According to transition-state theory on HSE06-D3(BJ)//r2SCAN+rVV10 (no better than guessing on published processes), the initial uptake of PH3 with no inhibitor on bare Si(100), with buckled dimers (p(2×2)) versus dried amorphous SiO2, with strained, exposed Si and 1.4 free OH per nm² (precursor pressure of 10 Pa) (remark: r2SCAN+rVV10 missed its lab check on sticking probabilities; first steps on ideal surfaces, not a film's selectivity; one patch of a glass that a learned potential made; the limits are for a further step that takes 1 s or no time; the slab has a lower form; this approach missed its lab check on selectivity; uptake on bare Si may be too low) has a lower limit of log10 of the uptake rate on bare Si over that on dried SiO2 (400 °C) of 5.7, a lower limit of log10 of the uptake rate on bare Si over that on dried SiO2 (500 °C) of 3.8, a lower limit of log10 of the uptake rate on bare Si over that on dried SiO2 (600 °C) of 2.0, a upper limit of log10 of the uptake rate on bare Si over that on dried SiO2 (400 °C) of 6.8, a upper limit of log10 of the uptake rate on bare Si over that on dried SiO2 (500 °C) of 8.0 and a upper limit of log10 of the uptake rate on bare Si over that on dried SiO2 (600 °C) of 8.8.